First-principles data

crystal & space group & theory & remark & calculated optical absorption onset relative to Eg [eV] & direct absorption onset at α = 10 μm⁻¹ [eV] & direct absorption coefficient at 589 nm [per μm] & ideal PCE at 0.5 μm absorber thickness (direct transitions only) [%] \\
\hline
Cr2S4V & Cm & r2SCAN shifted to the HSE06 gap & - & 0.16 & 1.28 & 17 & 27.5 \\
Fr2Se3Zn2 & C2/m & r2SCAN+rVV10 shifted to the HSE06 gap & - & 0.26 & 3.59 & 0.31 & 15.3 \\
Pb4Ti3TeO13 & R3m & r2SCAN shifted to the HSE06 gap & - & 0.95 & 3.79 & 0.00 & 1.5 \\
Cs2P4SiZn3 & C222 & r2SCAN shifted to the HSE06 gap & - & 1.03 & 3.10 & 0.63 & 12.7 \\
Cl6KMo & C2/c & r2SCAN+U+rVV10 shifted to the HSE06 gap & - & 0.10 & 2.04 & 12 & 26.0 \\
Al2S6SnSr & C2/c & r2SCAN+rVV10 shifted to the HSE06 gap & - & 0.19 & 2.72 & 1.4 & 21.9 \\
CdBeTe2 & P-4m2 & r2SCAN shifted to the HSE06 gap with spin–orbit coupling & - & 0.32 & 3.16 & 0.00 & 12.9 \\
CsMgPmTe3 & P2_1/m & r2SCAN+rVV10 shifted to the HSE06 gap & 4f levels left out & 0.34 & 2.87 & 0.00 & 8.7 \\